Crystal  Space group  Case  Method  Remark  Result
silicon (100)-(2×1) with a single chlorine on each dimer atom  -  etch step (*Si)SiCl3 + HCl(g) → *SiH + SiCl4(g) (HCl breaking the last Si-Si back bond; once the site has reacted with 2 HCl), 1.18 nm² slab cell  RPBE//r2SCAN+rVV10  not checked against measurements; includes the strain of a crowded layer  pre-reaction adsorption energy, negative for a bound state 0.08 eV
Si–As pair (neutral atoms, isolated)  -  ΔE = E_pair − ΣE_atom, lowest electronic state identified  scalar-relativistic MP2  not checked against measurements  interaction energy at a separation of 1.8 Å -1.897 eV; interaction energy at a separation of 2 Å -3.071 eV
the second transition state in the aqueous cleavage of the Si-N bond of Si(NHSiH3)2(OH)-NHSiH3 (a cluster model of silicon nitride) by HF with H3PO4  -  3 further explicit waters, etchant at 1 mol/L, its parts already together, associative path; at this point: H transfer  ωB97M-V/SMD//B3LYP-D4  -  Wiberg bond index of the Si–N bond to the leaving group 0.62; q_IAO(central Si) 1.75 e; IAO charge on the leaving N -1.08 e
amorphous-phase InGaZnO4  -  Zn atom (bonded to 4 O at 1.87 to 2.07 Å), quenched sample no. 7, free of defects  HSE06 on r2SCAN geometries  such values missed their lab check; a learned potential made the glass; the sign means little, as η is near 1  nuclear quadrupole coupling constant C_Q of ⁶⁷Zn 23.9 MHz
gas-phase dissociative ionization e⁻ + SiF3(StBu) → SiF2(StBu) + F⁺ + 2 e⁻  -  -  B2GP-PLYP-D3(BJ)//ωB97X-D3(BJ)  not checked against measurements  reaction threshold energy from thermochemistry at 0 K 24.17 eV
bare W(110)  -  reaction Mo(NMe2)4 → C8H23MoN4* + H* (by C-H scission; Mo(NMe2)4 = tetrakis(dimethylamido)molybdenum) at a full inhibitor layer of aniline (bound by aniline → C6H6N* + ½ H2; 2.0 per nm²), 1.48 nm² cell, gas at 10 Pa  transition-state theory on optB88-vdW//r2SCAN+rVV10  not checked against measurements; an unconfirmed saddle; with estimated vibrations  Arrhenius activation energy referenced to the adsorbed state at 250 °C 0.58 eV; base-10 logarithm of the unimolecular rate constant from the adsorbed state in s⁻¹ at 250 °C 3.0; log10 of the reverse rate constant in s⁻¹ at 250 °C 3.5; log10 of the reactive sticking coefficient at 250 °C -6.4
gas-phase reaction Sb(nPr)3 → Sb(nPr)2 + nPr  -  -  ωB97M-V//PBE0-D3(BJ)  -  bond dissociation enthalpy, ΔH_298 237.0 kJ/mol; free energy change ΔG for the reaction at 298 K, 1 bar 176 kJ/mol; free energy change ΔG for the reaction at 500 K, 1 bar 133 kJ/mol; free energy change ΔG for the reaction at 700 K, 1 bar 90 kJ/mol
amorphous Si3N4 with 4.3 NH2 and 4.3 NH per nm²  -  reaction [C5H9O2]* + Ru(EtCp)2 → EtCp* + [C5H9O2]Ru(EtCp) (Ru(EtCp)2 = bis(ethylcyclopentadienyl)ruthenium) at a full inhibitor layer of pivalic acid (bound by tBuCOOH + NH2* → C5H9O2* + NH3; 3.4 per nm²), less one molecule per cell,, 1.16 nm² cell, gas at 10 Pa  transition-state theory on rev-vdW-DF2//r2SCAN+rVV10  not checked against measurements; from a constrained structure, not a true saddle; its edge-sharing tetrahedra may be unusually reactive; one patch of a glass that a learned potential made; the slab has a lower form; with estimated vibrations  base-10 logarithm of the unimolecular rate constant from the adsorbed state in s⁻¹ at 250 °C -47.1
amorphous SiO2 with 4.1 OH/nm²  -  reaction O-H* + Ru(chd)(CO)3 → O-Ru(CO)3(chd·H)* (Ru(chd)(CO)3 = tricarbonyl(1,3-cyclohexadiene)ruthenium) at a full inhibitor layer of acetic acid (bound by AcOH + OH* → C2H3O2* + H2O; 3.4 per nm²), less one molecule per cell,, in-plane cell area 1.45 nm²  ωB97M-V//r2SCAN+rVV10  not checked against measurements; an unconfirmed saddle; one patch of a glass that a learned potential made; the slab has a lower form  TS energy relative to separated reactants 0.77 eV; ΔE‡ (from the adsorbed state) 1.52 eV; change in transition-state energy on inhibition, inhibited minus uninhibited, most favourable site on each surface 0.87 eV
Mn–Nb pair (neutral atoms, isolated)  -  lowest-lying state found, unrestricted orbitals  scalar-relativistic LDA  unlike r2SCAN's  number of excess majority-spin electrons at a distance of 0.4 Å 0.00
rhombohedral InGaZnO4 (R3m) with Ge substituting for 25% of the In (3.1×10²¹ dopants per cm³)  -  crystalline, separate Ga and Zn layers, periodic dopants (q = 0), undoped r2SCAN cell, w/o SOC  LAK on r2SCAN geometries  the same calculation in HSE06 missed its lab check  optical band gap widening of the undoped host with the same number of electrons in the rigid-band model 1.960 eV; optical mass m_opt of the unperturbed host bands filled to the same electron concentration 0.646 m_0; unscreened ħω_p (undoped host, rigid bands, same electron concentration) 2.56 eV
an isolated pair of neutral Mn and Fe atoms  -  lowest electronic state found, relative to the separate atoms  scalar-relativistic CCSD(T)  not checked against measurements; less sure, as one determinant describes the pair poorly  interaction energy at a separation of 1.3 Å 11.01 eV; interaction energy at a separation of 1.4 Å 7.190 eV; interaction energy at a separation of 1.5 Å 5.142 eV; interaction energy at a separation of 1.6 Å 4.064 eV
TiO2(101) (anatase, clean surface)  -  ordered monolayer of the thiol C4H10S (R-SH → RS* + H*, R = butyl, H* on a surface anion), 2-molecule cell, 3.45 molecules/nm²  rev-vdW-DF2  this kind of calculation missed its lab check; such tilts were far too large; protons moved, so the layer isn't quite the equation's product  tail tilt ⟨θ⟩ from the surface normal 56 degrees
Al3Zr (zirconium trialuminide)  I4/mmm  chlorine replacing aluminum, Wyckoff position 4e (Al), D0_23 phase  RPBE + defect scattering theory  not checked against measurements  Δρ0,avg/c in the dilute limit 24.7 μΩ cm per at.%
CH3CH2CHC adsorbed on Si-terminated CoSi2(111)  -  -  optB88-vdW//rev-vdW-DF2  the same calculation in rev-vdW-DF2 missed its lab check  formation energy w.r.t. CH4(g) + H2(g) 3.69 eV
gas-phase dissociative ionization e⁻ + Pt(MeCp)Me3 → PtMe3 + MeCp⁺ + 2 e⁻  -  -  PBE0-D3(BJ)//ωB97X-D3(BJ)  not checked against measurements; a ground state's spin is unsure  reaction threshold energy from thermochemistry at 0 K 11.05 eV
atomic O adsorbed on fluorinated wurtzite ZnO(10-10), with 11.9 F per nm²  -  adsorbate surface density 0.75 × 10¹⁸ m⁻²  ωB97M-V//r2SCAN+rVV10  not checked against measurements; the surface is metastable, as it has a lower form; a bond of the surface opens  adsorption energy, defined as E(adsorbate/surface) − E(surface) − E(free adsorbate) -2.00 eV; adsorption energy referenced to half a gas-phase O2 molecule 0.67 eV
dissociation of adsorbed SiClF3 into SiClF2* and F* on Si-terminated C54 TiSi2(111)  -  -  rev-vdW-DF2  this method missed its lab check; DFT didn't follow the whole path  forward activation barrier from the adsorbed reactant 0.78 eV; TS energy vs. gas-phase reactant 0.53 eV
BeO (beryllium oxide)  P63mc  extrinsic stacking fault (ESF) on (0001)  PBEsol on r2SCAN geometries  not checked against measurements  fault energy per unit area 108 mJ/m²
Si44N62H26 supercell representing amorphous SiN:H with 20 at% H  -  reaction Si-N + NH3 → Si-NH2 + H-N of one molecule with one Si-N bond, attack at the Si of one SiN4 unit, 1.75 Å bond taken as typical, leaving N shared by 3 Si at 116° and 125° to this bond  rev-vdW-DF2 on r2SCAN+rVV10 geometries  not checked against measurements; the glass is a bond-switching model  energy of the pre-reaction complex relative to the gas-phase molecule and the bare glass -0.10 eV
CH3NC(CH3)NCH2O* → CH3NC(CH3)NCHO* + H* on Cu(111)  -  -  harmonic transition-state theory on rev-vdW-DF2  this method missed its lab check on barriers  200 °C forward rate constant, log10(k/s⁻¹) 5.9; 300 °C forward rate constant, log10(k/s⁻¹) 7.2; 400 °C forward rate constant, log10(k/s⁻¹) 8.1; base-10 logarithm of the per-site reverse rate constant in s⁻¹ at 300 °C and unit coverages 3.0
rock salt AlN with Yb on 16.7% of the cation sites  -  stress-free, one quasi-random Al40Yb8N48 cell  r2SCAN  the same calculation in r2SCAN+rVV10 missed its lab check  ΔE relative to wurtzite 370.9 meV per formula unit
gaseous GaMe2(OMe)  -  name: methoxodimethylgallium  ωB97M-V//ωB97X-D3(BJ)  not checked against measurements  vertical ionization energy 9.70 eV; adiabatic IP 8.80 eV
amorphous indium gallium zinc oxide with an atomic ratio of In:Ga:Zn = 1:1:4  -  Zn atom (bonded to 4 O; 2.55 Å from the defect) at interstitial H (charge -1; as a hydroxyl; nearest metals Zn at 2.5 Å, In at 2.5 Å, Zn at 2.6 Å, Zn at 2.6 Å and In at 2.7 Å)  HSE06 on r2SCAN geometries  such values missed their lab check; a learned potential made the glass; it may ionize in a larger cell; metals trap two of the electrons, and in HSE06 such forms are almost never as stable as charge +1; includes a lasting rearrangement of the glass  nuclear quadrupole coupling constant C_Q of ⁶⁷Zn 14.6 MHz
a-In-Zn-O (cation ratio In:Zn = 1:2)  -  In atom (bonded to 6 O; 3.82 Å from the defect) at an O vacancy (charge +2; the missing O was bonded to 3 In and 2 Zn; nearest metals Zn at 2.2 Å, In at 2.4 Å, In at 2.4 Å, Zn at 2.4 Å and In at 2.6 Å)  LAK on r2SCAN geometries  such values missed their lab check, which had only other elements; a learned potential made the glass  ¹¹⁵In C_Q 55 MHz
gas-phase reaction SnH3(iBu) → SnH3 + iBu  -  -  ωB97M-V//PBE0-D3(BJ)  -  bond dissociation enthalpy, ΔH_298 273.6 kJ/mol; free energy change ΔG for the reaction at 298 K, 1 bar 223 kJ/mol; free energy change ΔG for the reaction at 500 K, 1 bar 187 kJ/mol; free energy change ΔG for the reaction at 700 K, 1 bar 152 kJ/mol
Mg substituting for one Co atom at a depth of 0.9 Å in Co/Si-terminated CoSi(100)  -  Mg moves off-site on relaxation  RPBE on rescaled rev-vdW-DF2 geometries  the same calculation in rev-vdW-DF2 missed its lab check on pure metals  solute segregation energy (zero at the corresponding site 4.3 Å deep, negative where this site is more stable) -1.48 eV
vitreous Si2N2O  -  reaction Si-O + HF → Si-F + H-O of one molecule with one Si-O bond, pre-reactive complex, one typical scissile bond (1.61 Å), attack at Si bearing 3 O and 1 N, leaving-group O attached to 2 Si, angle at O of 122°  r2SCAN+rVV10  a learned potential made the glass  d(Si–O) between the attacked and leaving atoms 1.61 Å; internuclear distance r between the attacked silicon and the fluorine of the attacking molecule 3.00 Å; d(F_molecule–H_transferred) 0.98 Å; distance d(O–H) between the leaving and transferred atoms 4.22 Å
Al3Sc  Pm-3m  free-standing 0.71 nm thick (111) film, 3 atomic layers, with 3.5 F atoms/nm² adsorbed in an ordered layer on the top face, 300 K, current along [1-21]  r2SCAN  not checked against measurements; for the clean film: very sensitive to the Fermi level  ballistic conductance relative to the clean film along the same crystal direction 0.870
a-Ga-Zn-O (cation ratio Ga:Zn = 5:1)  -  Ga atom (bonded to 4 O at 1.82 to 1.86 Å) (the lower in coupling of 2 such), quenched sample no. 2, free of defects  LAK on r2SCAN geometries  such values missed their lab check; a learned potential made the glass; the sign means little, as η is near 1  ⁷¹Ga quadrupole coupling C_Q (eQV_zz/h) -14.0 MHz
an isolated pair of neutral Fe atoms  -  lowest electronic state found, the interaction energy over the bare nuclei's repulsion  scalar-relativistic r2SCAN  not checked against measurements  screening function of the repulsive pair potential at 0.6 Å 0.0345; screening function of the repulsive pair potential at 0.7 Å 0.0217; screening function of the repulsive pair potential at 0.8 Å 0.0141; screening function of the repulsive pair potential at 0.9 Å 0.00910; screening function of the repulsive pair potential at 1 Å 0.00573; screening function of the repulsive pair potential at 1.1 Å 0.00349
tetragonal polymorph of Hf0.5Zr0.5O2 (P42/nmc) with 6.25% of its cation sites taken by Gd and 6.25% by Ta  -  fully relaxed Hf14Zr14Gd2Ta2O64 supercell, one special quasi-random structure  HSE06  not checked against measurements; the tetragonal cell is distorted, and is tetragonal only on average  direction-averaged optical permittivity 4.55